Computed values

We ran LAK with a full core hole on r2SCAN geometries on an O atom (neighbours Ga at 1.82 Å (which has 4 O), Ga at 1.93 Å (5 O), Zn at 1.97 Å (4 O)) in amorphous Ga-Zn-O with Ga:Zn = 1:1 (defect-free, quenched sample 6, 1 eV broadening, energy scale calibrated to ZnO's measured peak) (remark: not checked against measurements; a learned potential made the glass) and found that its peak cross-section of the O K-edge absorption (1st of 4 peaks) is 0.96 Mb, its peak cross-section of the O K-edge absorption (2nd of 4 peaks) is 0.86 Mb, its peak cross-section of the O K-edge absorption (3rd of 4 peaks) is 0.80 Mb and its peak cross-section of the O K-edge absorption (4th of 4 peaks) is 0.50 Mb.